Computed values

r²SCAN run on monoclinic RbPbTaO4 (P21/m) finished: distance to the next valence band = 0.00 eV
r²SCAN run on monoclinic Mo2Ga4Al3 (C2/m) finished: shear modulus = 65.4 GPa, Young's modulus = 170 GPa, Poisson ratio = 0.30, density = 6.82 g/cm³, hydrostatic bulk modulus = 142 GPa, universal anisotropy index = 0.49
r²SCAN run on tetragonal Y2CuAl7 (P4mm) finished: volume = 18.9 Å³/atom
r²SCAN run on monoclinic La3Pd2Ge4 (C2/m) finished: interband ε2 (3 eV) = 12, interband ε2 (5 eV) = 9.0
r²SCAN run on orthorhombic Sr3Au2Ga9 (Immm) finished: colour CIELAB (L*) = 83, colour CIELAB (a*) = -1, colour CIELAB (b*) = -1, colour CIELAB (C*) = 1
r²SCAN run on cubic Ir7Zn (Fm-3m) finished: permittivity at 633 nm (ε1) = -23, permittivity at 633 nm (ε2) = 30
r2SCAN+rVV10 run on tetragonal ErOBr (P4/nmm) finished: electron mass (in the ab plane) = 0.44 m_e, electron mass (along c) = 1.2 m_e
r2SCAN+rVV10 run on triclinic C12H9ClN2O (P-1) finished: quadrupole coupling size (Cl) = 67.8 MHz, highest NQR line (Cl) = 33.9 MHz
r²SCAN run on Mg4ScNb3N8 (R-3m) finished: unscreened plasma energy of free electrons = 3.82 eV, least unscreened plasma energy over polarisations = 2.71 eV, lowest plasmon = 1.57 eV, width of clear window above plasmon = 0.84 eV, sunlight absorbed by an opaque piece = 63 %, daylight through a 10 nm film = 82 %
r²SCAN run on orthorhombic Zr3Cu5Al6 (Pmmn) finished: energy of formation = -0.42 eV/atom
r²SCAN run on hexagonal Mg2Ni3Si (P63/mmc) finished: interband ε2 (0.5 eV) = 122, interband ε2 (0.75 eV) = 72, interband ε2 (1 eV) = 47, interband ε2 (1.25 eV) = 32, interband ε2 (1.5 eV) = 22, interband ε2 (2 eV) = 16
r²SCAN run on cubic La2MnGa6 (Fm-3m) finished: unscreened plasma energy of free electrons = 4.20 eV, lowest plasmon = 13.57 eV, plasmonic quality −ε1/ε2 at 633 nm = 0.08, sunlight absorbed by an opaque piece = 41 %, daylight through a 10 nm film = 21 %, mean interband ε2 from 800 to 2500 nm = 32
r²SCAN run on monoclinic Pt2GaSn (P21/m) finished: interband ε2 (0.5 eV) = 44, interband ε2 (0.75 eV) = 26, interband ε2 (1 eV) = 20, interband ε2 (1.25 eV) = 19, interband ε2 (1.5 eV) = 15, interband ε2 (2 eV) = 12
r²SCAN run on Ba2Au4Ga3Sb (P-4m2) finished: unscreened plasma energy of free electrons = 3.72 eV, least unscreened plasma energy over polarisations = 2.28 eV, lowest plasmon = 11.05 eV, plasmonic quality −ε1/ε2 at 633 nm = 0.35, sunlight absorbed by an opaque piece = 38 %, daylight through a 10 nm film = 25 %
r2SCAN+rVV10 run on La3Sb (Pm-3m) finished: computed band gap with spin-orbit coupling = 0.00 eV
r2SCAN+U run on MgNiO2 (R-3m) finished: bulk modulus = 189 GPa